1. GaAlO₃ (space group Pna2₁, orthorhombic): r2SCAN+rVV10 frequency of the lowest Γ-point optical mode 98 cm-1, highest zone-centre vibrational frequency including the LO shift 887 cm-1
2. SmInS3 (space group Pmc21): HSE (remark: 4f levels left out) calculated smallest direct gap 2.36 eV, calculated Eg^SOC 2.21 eV